Computed values

formula	space group	system	theory	median phonon MFP for thermal transport [nm]	median group speed of heat-conducting phonon modes [km s⁻¹]	median heat-carrier lifetime [ps]
CsGd2Ag3Se5	Cmcm	at 300 K	r²SCAN+rVV10	31	1.6	14